Formula, Space group, Method, Result
K4UO2(CO3)3, C2/c, DFT-r2SCAN, Vzz at the U nucleus 97.2 ×10²¹ V/m²; U quadrupolar asymmetry parameter ηQ 0.05
AgLa2Sb4, "P-4m2, #115", r2SCAN+rVV10, Vzz at the La nucleus 3.23 ×10²¹ V/m²; La quadrupolar asymmetry parameter ηQ 0.72; abs(CQ) for La 16.1 MHz; highest NQR transition frequency for La 3.26 MHz; Vzz at the Ag nucleus 1.88 ×10²¹ V/m²; Ag quadrupolar asymmetry parameter ηQ 0.00